{"compound": "La4MnOS6", "space_group": "P63mc", "method": "GGA-PBEsol", "remark": "not the ground state", "maximum site-projected spin moment [μB]": 4.130}
{"compound": "ScSnF5", "space_group": "C2/c", "method": "GGA-PBEsol", "unit-cell edge length a [angstrom]": 8.933, "unit-cell edge length b [angstrom]": 7.079, "c lattice constant [angstrom]": 7.923}
{"compound": "AgGaP2Se6", "space_group": "P-31c", "system": "sheet, 2 layers", "method": "HSE12", "CBM depth below vacuum [eV]": 4.24}
{"compound": "orthorhombic Cu₂GeS₂Se", "space_group": "Imm2", "method": "GGA-PBEsol", "average volume per atom [Å³ per atom]": 18.9}
{"compound": "monoclinic Rb₄IrO₄(010) slab", "space_group": "C2/m", "system": "12.9 Å thin film", "method": "HSE", "remark": "doubtful: two programs disagree under PBEsol", "E_surf [J m⁻²]": 0.55}
{"compound": "tetragonal CaNiSb₂(100) slab", "space_group": "P4/nmm", "system": "10.8 Å thin film", "method": "GGA-PBEsol", "remark": "doubtful", "density of electronic states g(E) within roughly 0.2 eV on either side of the Fermi level [states/eV per atom]": 0.660}
{"compound": "WRh2Co", "space_group": "Ama2", "system": "neutral W-on-Co antisite, 32-atom cell", "method": "GGA-PBEsol", "density of electronic states g(E) within roughly 0.4 eV on either side of the Fermi level [states/eV per atom]": 0.771, "spin polarization near the Fermi level [%]": -1.05, "maximum site-projected spin moment [μB]": 0.451}
{"compound": "LaBiPbSnO6", "space_group": "R3", "method": "GGA-PBEsol", "εs": 29.4}
{"compound": "rhombohedral Na₂LaO₆I", "space_group": "R-3", "system": "lanthanum-site barium, 1 in every 7 substituted", "method": "PBEsol+D3", "total spin moment ms of the cell [μB]": 0.925, "maximum site-projected spin moment [μB]": 0.037}
{"compound": "monoclinic Au₅Zn₂", "space_group": "C2/c", "method": "SevenNet-0 (machine-learned potential)", "average volume per atom [Å³ per atom]": 17.3}
{"compound": "HfZrSn", "space_group": "P4/nmm", "system": "(100) surface, 6.1 Å film", "method": "r²SCAN", "E_surf [J m⁻²]": 1.88}
{"compound": "ScSe₂", "system": "(001)-cut slab, ca. 10 Å thick", "method": "GGA-PBEsol", "ionization potential [eV]": 5.16}